In-doped, O-deficient tetragonal HfO2 (P42/nmc) with In on 12.5% of cation sites and compensating vacancies on 3.12% of O sites, unstressed, disorder represented by a single Hf28In4O62 quasirandom cell by r2SCAN+rVV10 (remark: the tetragonal cell is distorted, and is tetragonal only on average) => mean Bader charge on In atoms 2.01 e, mean Bader charge on Hf atoms 2.73 e, mean Bader charge on O atoms -1.36 e
(In, Ta)-codoped t-ZrO2 (P42/nmc) with dopants on 12.5% and 12.5% of cation sites, respectively, unstressed, disorder represented by a single Zr24In4Ta4O64 quasirandom cell by r2SCAN+rVV10 => mean Bader charge on In atoms 2.03 e, mean Bader charge on Zr atoms 2.70 e, mean Bader charge on Ta atoms 3.02 e, mean Bader charge on O atoms -1.33 e